Relaxed structures from a DFT study of Al(N(CH3)2) adsorbed on Al-terminated D023-ZrAl3(110)

They can include metastable forms and reference structures, such as a clean host or a free molecule. Learned potentials proposed many of the starting structures, and made any amorphous part.

A slab (Al67C2H6NZr18), relaxed in rev-vdW-DF2 with the first 48 atoms held:
94
Lattice="12.1265 0 0 -0.2084 12.1247 0 0 0 25" pbc="T T F"
Al 6.063 0 6
Al 0.993 1.01 6
Al 8.05 2.021 6
Al 2.979 3.031 6
Al 10.036 4.042 6
Al 4.966 5.052 6
Al -0.104 6.062 6
Al 6.952 7.073 6
Al 1.882 8.083 6
Al 8.938 9.094 6
Al 3.869 10.104 6
Al 10.925 11.114 6
Al 3.529 0.505 7.417
Zr 10.662 1.439 7.417
Zr 5.437 2.602 7.417
Al 0.444 3.537 7.417
Al 7.502 4.546 7.417
Zr 2.508 5.481 7.417
Zr 9.41 6.644 7.417
Al 4.416 7.579 7.417
Al 11.474 8.588 7.417
Zr 6.481 9.523 7.417
Zr 1.256 10.685 7.417
Al 8.389 11.62 7.417
Al 6.063 0 8.834
Al 0.993 1.01 8.834
Al 8.05 2.021 8.834
Al 2.979 3.031 8.834
Al 10.036 4.042 8.834
Al 4.966 5.052 8.834
Al -0.104 6.062 8.834
Al 6.952 7.073 8.834
Al 1.882 8.083 8.834
Al 8.938 9.094 8.834
Al 3.869 10.104 8.834
Al 10.925 11.114 8.834
Zr 3.451 0.581 10.25
Al 10.584 1.516 10.25
Al 5.515 2.525 10.25
Zr 0.522 3.46 10.25
Zr 7.423 4.623 10.25
Al 2.43 5.558 10.25
Al 9.488 6.567 10.25
Zr 4.495 7.502 10.25
Zr 11.396 8.665 10.25
Al 6.403 9.599 10.25
Al 1.334 10.608 10.25
Zr 8.467 11.543 10.25
Al 8.05 2.022 11.589
Al 10.033 4.043 11.585
Al 12.021 6.067 11.558
Al 1.89 8.081 11.625
Al 3.871 10.096 11.56
Al 5.851 12.123 11.589
Al 0.996 1.027 11.713
Al 2.966 3.02 11.718
Al 4.976 5.069 11.726
Al 6.937 7.056 11.727
Al 8.94 9.103 11.705
Al 10.903 11.083 11.772
Zr 1.304 10.677 13.016
Zr 10.663 1.432 13.074
Zr 5.449 2.602 13.052
Zr 2.486 5.486 13.059
Zr 9.415 6.639 13.054
Zr 6.468 9.529 13.058
Al 11.44 8.636 13.325
Al 8.412 11.563 13.338
Al 3.469 0.597 13.357
Al 0.504 3.467 13.382
Al 7.432 4.615 13.415
Al 4.453 7.535 13.424
Al 6.056 0.008 14.243
Al 8.042 2.022 14.248
Al 10.023 4.029 14.236
Al 12.003 5.997 14.183
Al 3.87 10.145 14.182
Al 1.884 7.968 14.427
Al 2.965 3.025 14.549
Al 8.951 9.099 14.535
Al 0.968 1.028 14.556
Al 4.968 5.068 14.552
Al 6.935 7.066 14.556
Al 10.741 11.226 14.766
Al 0.782 10.098 15.624
N 1.49 8.475 16.422
H 11.683 7.594 16.569
H 3.459 9.224 16.747
C 0.506 7.626 17.126
H 0.889 6.595 17.23
C 2.722 8.565 17.233
H 3.181 7.567 17.343
H 0.3 8.026 18.134
H 2.505 8.966 18.238

A slab (Al67C2H6NZr18), relaxed in rev-vdW-DF2 with the first 48 atoms held:
94
Lattice="12.1265 0 0 -0.2084 12.1247 0 0 0 25" pbc="T T F"
Al 6.063 0 6
Al 0.993 1.01 6
Al 8.05 2.021 6
Al 2.979 3.031 6
Al 10.036 4.042 6
Al 4.966 5.052 6
Al -0.104 6.062 6
Al 6.952 7.073 6
Al 1.882 8.083 6
Al 8.938 9.094 6
Al 3.869 10.104 6
Al 10.925 11.114 6
Al 3.529 0.505 7.417
Zr 10.662 1.439 7.417
Zr 5.437 2.602 7.417
Al 0.444 3.537 7.417
Al 7.502 4.546 7.417
Zr 2.508 5.481 7.417
Zr 9.41 6.644 7.417
Al 4.416 7.579 7.417
Al 11.474 8.588 7.417
Zr 6.481 9.523 7.417
Zr 1.256 10.685 7.417
Al 8.389 11.62 7.417
Al 6.063 0 8.834
Al 0.993 1.01 8.834
Al 8.05 2.021 8.834
Al 2.979 3.031 8.834
Al 10.036 4.042 8.834
Al 4.966 5.052 8.834
Al -0.104 6.062 8.834
Al 6.952 7.073 8.834
Al 1.882 8.083 8.834
Al 8.938 9.094 8.834
Al 3.869 10.104 8.834
Al 10.925 11.114 8.834
Zr 3.451 0.581 10.25
Al 10.584 1.516 10.25
Al 5.515 2.525 10.25
Zr 0.522 3.46 10.25
Zr 7.423 4.623 10.25
Al 2.43 5.558 10.25
Al 9.488 6.567 10.25
Zr 4.495 7.502 10.25
Zr 11.396 8.665 10.25
Al 6.403 9.599 10.25
Al 1.334 10.608 10.25
Zr 8.467 11.543 10.25
Al 6.1 0.002 11.633
Al 8.047 2.036 11.584
Al 10.037 4.041 11.589
Al 12.02 6.063 11.587
Al 1.874 8.085 11.584
Al 3.866 10.083 11.562
Al 1.012 1.02 11.733
Al 2.968 3.013 11.722
Al 4.98 5.051 11.72
Al 6.937 7.059 11.725
Al 8.949 9.113 11.731
Al 10.923 11.096 11.737
Al 3.639 0.402 12.942
Zr 9.422 6.631 13.049
Zr 10.663 1.439 13.076
Zr 5.431 2.578 13.082
Zr 2.501 5.48 13.055
Zr 6.457 9.538 13.066
Zr 1.283 10.687 13.107
Al 0.518 3.462 13.407
Al 7.435 4.603 13.41
Al 4.491 7.484 13.388
Al 11.411 8.655 13.427
Al 8.433 11.564 13.446
Al 8.056 2.019 14.223
Al 10.038 4.044 14.244
Al 12.013 6.054 14.239
Al 1.879 8.05 14.234
Al 3.879 10 14.198
Al 6.951 7.07 14.541
Al 5.861 12.088 14.484
Al 0.952 1.004 14.643
Al 2.982 3.132 14.614
Al 4.979 5.081 14.551
Al 8.938 9.096 14.55
Al 10.882 11.104 14.569
Al 3.498 0.691 15.44
N 5.19 0.249 16.365
H 5.751 2.3 16.508
H 4.574 10.31 16.735
C 5.76 1.391 17.124
C 4.986 11.189 17.254
H 6.804 1.17 17.41
H 6.017 10.945 17.562
H 5.18 1.577 18.045
H 4.382 11.376 18.159

A slab (Al67C2H6NZr18), relaxed in rev-vdW-DF2 with the first 48 atoms held:
94
Lattice="12.1265 0 0 -0.2084 12.1247 0 0 0 25" pbc="T T F"
Al 6.063 0 6
Al 0.993 1.01 6
Al 8.05 2.021 6
Al 2.979 3.031 6
Al 10.036 4.042 6
Al 4.966 5.052 6
Al -0.104 6.062 6
Al 6.952 7.073 6
Al 1.882 8.083 6
Al 8.938 9.094 6
Al 3.869 10.104 6
Al 10.925 11.114 6
Al 3.529 0.505 7.417
Zr 10.662 1.439 7.417
Zr 5.437 2.602 7.417
Al 0.444 3.537 7.417
Al 7.502 4.546 7.417
Zr 2.508 5.481 7.417
Zr 9.41 6.644 7.417
Al 4.416 7.579 7.417
Al 11.474 8.588 7.417
Zr 6.481 9.523 7.417
Zr 1.256 10.685 7.417
Al 8.389 11.62 7.417
Al 6.063 0 8.834
Al 0.993 1.01 8.834
Al 8.05 2.021 8.834
Al 2.979 3.031 8.834
Al 10.036 4.042 8.834
Al 4.966 5.052 8.834
Al -0.104 6.062 8.834
Al 6.952 7.073 8.834
Al 1.882 8.083 8.834
Al 8.938 9.094 8.834
Al 3.869 10.104 8.834
Al 10.925 11.114 8.834
Zr 3.451 0.581 10.25
Al 10.584 1.516 10.25
Al 5.515 2.525 10.25
Zr 0.522 3.46 10.25
Zr 7.423 4.623 10.25
Al 2.43 5.558 10.25
Al 9.488 6.567 10.25
Zr 4.495 7.502 10.25
Zr 11.396 8.665 10.25
Al 6.403 9.599 10.25
Al 1.334 10.608 10.25
Zr 8.467 11.543 10.25
Al 6.084 0.002 11.562
Al 8.047 2.029 11.584
Al 10.035 4.044 11.587
Al -0.104 6.061 11.589
Al 1.867 8.085 11.584
Al 3.867 10.067 11.633
Al 1.011 1.022 11.722
Al 2.97 3.012 11.733
Al 4.984 5.054 11.737
Al 6.933 7.062 11.731
Al 8.952 9.109 11.725
Al 10.926 11.1 11.72
Al 3.631 0.397 12.942
Zr 9.422 6.632 13.049
Zr 10.663 1.447 13.055
Zr 5.436 2.575 13.108
Zr 2.509 5.48 13.076
Zr 6.465 9.546 13.066
Zr 1.279 10.691 13.082
Al 0.519 3.465 13.407
Al 7.433 4.608 13.427
Al 4.474 7.536 13.446
Al 11.416 8.653 13.41
Al 8.485 11.547 13.388
Al 8.082 2.025 14.234
Al 10.044 4.052 14.239
Al 12.02 6.061 14.244
Al 1.884 8.077 14.223
Al 5.958 12.116 14.199
Al 8.942 9.095 14.542
Al 3.903 10.1 14.485
Al 0.894 1.007 14.613
Al 2.985 3.074 14.644
Al 4.975 5.095 14.57
Al 6.95 7.073 14.55
Al 10.896 11.101 14.551
Al 3.344 0.535 15.44
N 3.601 10.974 16.365
H 1.557 10.385 16.507
H 5.659 11.409 16.739
C 2.466 10.388 17.123
C 4.784 10.986 17.256
H 2.701 9.347 17.409
H 5.042 9.958 17.564
H 2.272 10.965 18.044
H 4.587 11.586 18.161

A slab (Al67C2H6NZr18), relaxed in rev-vdW-DF2 with the first 48 atoms held:
94
Lattice="12.1265 0 0 -0.2084 12.1247 0 0 0 25" pbc="T T F"
Al 6.063 0 6
Al 0.993 1.01 6
Al 8.05 2.021 6
Al 2.979 3.031 6
Al 10.036 4.042 6
Al 4.966 5.052 6
Al -0.104 6.062 6
Al 6.952 7.073 6
Al 1.882 8.083 6
Al 8.938 9.094 6
Al 3.869 10.104 6
Al 10.925 11.114 6
Al 3.529 0.505 7.417
Zr 10.662 1.439 7.417
Zr 5.437 2.602 7.417
Al 0.444 3.537 7.417
Al 7.502 4.546 7.417
Zr 2.508 5.481 7.417
Zr 9.41 6.644 7.417
Al 4.416 7.579 7.417
Al 11.474 8.588 7.417
Zr 6.481 9.523 7.417
Zr 1.256 10.685 7.417
Al 8.389 11.62 7.417
Al 6.063 0 8.834
Al 0.993 1.01 8.834
Al 8.05 2.021 8.834
Al 2.979 3.031 8.834
Al 10.036 4.042 8.834
Al 4.966 5.052 8.834
Al -0.104 6.062 8.834
Al 6.952 7.073 8.834
Al 1.882 8.083 8.834
Al 8.938 9.094 8.834
Al 3.869 10.104 8.834
Al 10.925 11.114 8.834
Zr 3.451 0.581 10.25
Al 10.584 1.516 10.25
Al 5.515 2.525 10.25
Zr 0.522 3.46 10.25
Zr 7.423 4.623 10.25
Al 2.43 5.558 10.25
Al 9.488 6.567 10.25
Zr 4.495 7.502 10.25
Zr 11.396 8.665 10.25
Al 6.403 9.599 10.25
Al 1.334 10.608 10.25
Zr 8.467 11.543 10.25
Al 6.072 -0.001 11.624
Al 8.053 2.013 11.561
Al 10.032 4.041 11.589
Al -0.103 6.064 11.589
Al 1.88 8.085 11.585
Al 3.868 10.109 11.557
Al 0.995 1.02 11.705
Al 4.969 5.068 11.713
Al 6.938 7.061 11.718
Al 8.949 9.11 11.726
Al 10.909 11.097 11.727
Al 2.957 2.999 11.772
Zr 5.484 2.593 13.016
Zr 10.649 1.446 13.058
Zr 2.509 5.473 13.075
Zr 9.421 6.643 13.052
Zr 6.459 9.527 13.059
Zr 1.262 10.68 13.054
Al 3.494 0.553 13.327
Al 0.467 3.48 13.34
Al 7.442 4.637 13.356
Al 4.477 7.508 13.382
Al 11.405 8.656 13.415
Al 8.425 11.576 13.423
Al 8.049 2.06 14.183
Al 10.028 4.048 14.243
Al 12.014 6.063 14.248
Al 1.868 8.069 14.235
Al 3.848 10.036 14.182
Al 5.854 12.006 14.428
Al 1.005 1.015 14.534
Al 6.937 7.065 14.55
Al 4.94 5.069 14.556
Al 8.94 9.109 14.553
Al 10.908 11.107 14.556
Al 2.798 3.141 14.767
Al 4.967 2.013 15.625
N 5.67 0.387 16.42
H 3.523 11.641 16.562
H 7.644 1.122 16.751
C 4.471 11.667 17.122
C 6.901 0.466 17.234
H 4.847 10.633 17.225
H 7.146 11.59 17.341
H 4.265 12.068 18.13
H 6.685 0.866 18.24

A slab (Al67C2H6NZr18), relaxed in rev-vdW-DF2 with the first 48 atoms held:
94
Lattice="12.1265 0 0 -0.2084 12.1247 0 0 0 25" pbc="T T F"
Al 6.063 0 6
Al 0.993 1.01 6
Al 8.05 2.021 6
Al 2.979 3.031 6
Al 10.036 4.042 6
Al 4.966 5.052 6
Al -0.104 6.062 6
Al 6.952 7.073 6
Al 1.882 8.083 6
Al 8.938 9.094 6
Al 3.869 10.104 6
Al 10.925 11.114 6
Al 3.529 0.505 7.417
Zr 10.662 1.439 7.417
Zr 5.437 2.602 7.417
Al 0.444 3.537 7.417
Al 7.502 4.546 7.417
Zr 2.508 5.481 7.417
Zr 9.41 6.644 7.417
Al 4.416 7.579 7.417
Al 11.474 8.588 7.417
Zr 6.481 9.523 7.417
Zr 1.256 10.685 7.417
Al 8.389 11.62 7.417
Al 6.063 0 8.834
Al 0.993 1.01 8.834
Al 8.05 2.021 8.834
Al 2.979 3.031 8.834
Al 10.036 4.042 8.834
Al 4.966 5.052 8.834
Al -0.104 6.062 8.834
Al 6.952 7.073 8.834
Al 1.882 8.083 8.834
Al 8.938 9.094 8.834
Al 3.869 10.104 8.834
Al 10.925 11.114 8.834
Zr 3.451 0.581 10.25
Al 10.584 1.516 10.25
Al 5.515 2.525 10.25
Zr 0.522 3.46 10.25
Zr 7.423 4.623 10.25
Al 2.43 5.558 10.25
Al 9.488 6.567 10.25
Zr 4.495 7.502 10.25
Zr 11.396 8.665 10.25
Al 6.403 9.599 10.25
Al 1.334 10.608 10.25
Zr 8.467 11.543 10.25
Al 6.062 0 11.589
Al 8.051 2.025 11.589
Al 10.044 4.04 11.561
Al -0.102 6.054 11.624
Al 1.877 8.085 11.558
Al 3.867 10.107 11.585
Al 1.01 1.026 11.727
Al 2.963 3.021 11.726
Al 4.977 5.066 11.718
Al 6.936 7.069 11.713
Al 10.915 11.112 11.705
Al 8.97 9.116 11.771
Zr 9.419 6.596 13.016
Zr 10.656 1.452 13.058
Zr 5.438 2.59 13.052
Zr 2.503 5.503 13.059
Zr 6.489 9.522 13.075
Zr 1.261 10.68 13.054
Al 11.425 8.622 13.326
Al 8.447 11.598 13.339
Al 3.459 0.573 13.414
Al 0.488 3.502 13.424
Al 7.409 4.604 13.357
Al 4.488 7.52 13.382
Al 6.061 0.007 14.248
Al 8.042 2.027 14.243
Al 9.995 4.04 14.184
Al 1.948 8.104 14.182
Al 3.881 10.117 14.235
Al 0.013 6.064 14.427
Al 4.972 5.067 14.549
Al 10.92 11.102 14.536
Al 1 1.028 14.556
Al 2.964 3.029 14.552
Al 6.934 7.098 14.556
Al 8.826 9.273 14.764
Al 9.988 7.121 15.625
N 11.625 6.449 16.422
H 0.335 8.402 16.568
H 10.92 4.464 16.749
C 0.327 7.452 17.125
C 11.566 5.215 17.233
H 1.368 7.094 17.225
H 0.447 4.778 17.339
H -0.075 7.648 18.134
H 11.164 5.423 18.24
